Calculated properties

Calculations on La$_4$Si$_2$Bi (I$\bar{4}$2d) (substrate: Si(001)) with DFT-r2SCAN yield a misfit strain for the best simple lattice match to Si(001) of 12.0 %, an in-plane strain for the best match to the Si(001) substrate without symmetry breaking of 19.3 %, a misfit strain for the best simple symmetry-preserving match to Si(001) of 19.3 % and an area of the smallest cell lattice-matched to silicon (001) to within 2% of 222 Å².